Crystal	Space group	System	Functional	Remark	Result
hexagonal La₃CrAlS₇	No. 173	Cl dopant on a S site (site 1 of 3), 1 in 14	r²SCAN	-	substitution energy E_sub 0.47 eV
B2 nickel monoaluminide	No. 221	Mg dopant on an Al site, 1 in 16	GGA-PBEsol	-	DOS within ~0.4 eV of EF 0.454 states/eV per atom
ZrOsAs	P31m	Al substituting for As (next to 6 Os and 3 Zr), 1 in 9	DFT-LDA	doubtful: the cells may differ in a second way, such as a distortion that only some of them made, so their differences needn't come from the stated change	DOS within ~0.4 eV of EF 0.459 states/eV per atom
Sc3Zr	P4/mmm	(110) surface, 4.5 Å film	PET-OMat-S (machine-learned potential)	-	surface energy 1.00 J/m2